Q: What does r²SCAN give for tetragonal MgCoIn4 in I4/mcm?
A: The zz component of the Mg electric-field-gradient tensor in its principal axis system is -1.86 ×10²¹ V/m², the asymmetry parameter of the electric field gradient at Mg is 0.00, the abs(CQ) for Mg is 8.95 MHz, the highest Mg NQR frequency is 2.69 MHz, the zz component of the Co electric-field-gradient tensor in its principal axis system is 5.46 ×10²¹ V/m² and the asymmetry parameter of the electric field gradient at Co is 0.00.

Task: estimate the r²SCAN result for monoclinic Np3HfZr2N6 in C2/m.
Answer: zz component of the Hf electric-field-gradient tensor in its principal axis system 1.47 ×10²¹ V/m², asymmetry parameter of the electric field gradient at Hf 0.30, abs(CQ) for Hf 120 MHz, highest Hf NQR frequency 25.5 MHz, zz component of the Zr electric-field-gradient tensor in its principal axis system 0.87 ×10²¹ V/m² and asymmetry parameter of the electric field gradient at Zr 0.15

Task: estimate the r²SCAN result for tetragonal CdZn(SCN)4 in I-4.
Answer: zz component of the C electric-field-gradient tensor in its principal axis system -3.18 ×10²¹ V/m², asymmetry parameter of the electric field gradient at C 0.03, zz component of the N electric-field-gradient tensor in its principal axis system -2.55 ×10²¹ V/m², asymmetry parameter of the electric field gradient at N 0.64, abs(CQ) for N 1.26 MHz and highest N NQR frequency 1.14 MHz

Task: estimate the r²SCAN result for rhombohedral SrRhCuZn in R3m.
Answer: zz component of the Sr electric-field-gradient tensor in its principal axis system -9.39 ×10²¹ V/m², asymmetry parameter of the electric field gradient at Sr 0.00, abs(CQ) for Sr 69.2 MHz, highest Sr NQR frequency 11.5 MHz, zz component of the Rh electric-field-gradient tensor in its principal axis system 6.16 ×10²¹ V/m² and asymmetry parameter of the electric field gradient at Rh 0.00

Q: What does r2SCAN+rVV10 give for trigonal Sb3SeBr7 in P3m1?
A: The zz component of the Sb electric-field-gradient tensor in its principal axis system is -12.1 ×10²¹ V/m², the asymmetry parameter of the electric field gradient at Sb is 0.04, the abs(CQ) for Sb is 159 MHz, the highest Sb NQR frequency is 47.8 MHz, the zz component of the Se electric-field-gradient tensor in its principal axis system is -1.04 ×10²¹ V/m² and the asymmetry parameter of the electric field gradient at Se is 0.00.

Task: estimate the r²SCAN result for Ca2RhAl3 in P63/mmc.
Answer: zz component of the Ca electric-field-gradient tensor in its principal axis system 2.00 ×10²¹ V/m², asymmetry parameter of the electric field gradient at Ca 0.00, abs(CQ) for Ca 1.97 MHz, highest Ca NQR frequency 0.422 MHz, zz component of the Rh electric-field-gradient tensor in its principal axis system -3.10 ×10²¹ V/m² and asymmetry parameter of the electric field gradient at Rh 0.00

Task: estimate the r²SCAN result for orthorhombic SrPd2Sn4 in Pnma.
Answer: zz component of the Sr electric-field-gradient tensor in its principal axis system 2.31 ×10²¹ V/m², asymmetry parameter of the electric field gradient at Sr 0.48, abs(CQ) for Sr 17.0 MHz and highest Sr NQR frequency 2.78 MHz

Task: estimate the r²SCAN result for trigonal YMg2S3 in P-3m1.
Answer: zz component of the Y electric-field-gradient tensor in its principal axis system -1.77 ×10²¹ V/m², asymmetry parameter of the electric field gradient at Y 0.00, zz component of the Mg electric-field-gradient tensor in its principal axis system 0.07 ×10²¹ V/m², asymmetry parameter of the electric field gradient at Mg 0.00, abs(CQ) for Mg 0.343 MHz and highest Mg NQR frequency 0.103 MHz

Q: What does r²SCAN give for orthorhombic La2ScTaO7 in Imma?
A: The zz component of the Sc electric-field-gradient tensor in its principal axis system is 3.83 ×10²¹ V/m², the asymmetry parameter of the electric field gradient at Sc is 0.68, the abs(CQ) for Sc is 20.4 MHz, the highest Sc NQR frequency is 4.16 MHz, the zz component of the Ta electric-field-gradient tensor in its principal axis system is 25.7 ×10²¹ V/m² and the asymmetry parameter of the electric field gradient at Ta is 0.38.

Task: estimate the r2SCAN+rVV10 result for C5H9LiO2 in P21/c.
Answer: zz component of the Li electric-field-gradient tensor in its principal axis system 0.083 ×10²¹ V/m², asymmetry parameter of the electric field gradient at Li 0.55, abs(CQ) for Li 0.080 MHz and highest Li NQR frequency 0.042 MHz

Q: What does r²SCAN give for monoclinic Y2Ru2In3 in C2/m?
A: The zz component of the Y electric-field-gradient tensor in its principal axis system is -7.48 ×10²¹ V/m², the asymmetry parameter of the electric field gradient at Y is 0.15, the zz component of the Ru electric-field-gradient tensor in its principal axis system is -8.07 ×10²¹ V/m², the asymmetry parameter of the electric field gradient at Ru is 0.86, the abs(CQ) for Ru is 89.8 MHz and the highest Ru NQR frequency is 24.3 MHz.

Q: What does r²SCAN give for orthorhombic CuCdVO4 in Cmcm?
A: The zz component of the V electric-field-gradient tensor in its principal axis system is -1.16 ×10²¹ V/m², the asymmetry parameter of the electric field gradient at V is 0.06, the abs(CQ) for V is 1.46 MHz and the highest V NQR frequency is 0.313 MHz.

Q: What does r2SCAN+rVV10 give for monoclinic C9H13NO4 in P21?
A: The zz component of the N electric-field-gradient tensor in its principal axis system is 10.2 ×10²¹ V/m², the asymmetry parameter of the electric field gradient at N is 0.83, the abs(CQ) for N is 5.03 MHz and the highest N NQR frequency is 4.82 MHz.

Q: What does r2SCAN+rVV10 give for Rb2AcNpTe4 in P2/m?
A: The zz component of the Ac electric-field-gradient tensor in its principal axis system is 5.94 ×10²¹ V/m² and the asymmetry parameter of the electric field gradient at Ac is 0.55.

Task: estimate the r2SCAN+rVV10 result for Ag2Al2TeSe3 in C2.
Answer: zz component of the Te electric-field-gradient tensor in its principal axis system -17.7 ×10²¹ V/m² and asymmetry parameter of the electric field gradient at Te 0.89

Q: What does r2SCAN+rVV10 give for orthorhombic AgInTeSe in I212121?
A: The zz component of the Ag electric-field-gradient tensor in its principal axis system is -2.29 ×10²¹ V/m², the asymmetry parameter of the electric field gradient at Ag is 0.56, the zz component of the In electric-field-gradient tensor in its principal axis system is -1.26 ×10²¹ V/m², the asymmetry parameter of the electric field gradient at In is 0.87, the abs(CQ) for In is 23.5 MHz and the highest In NQR frequency is 3.67 MHz.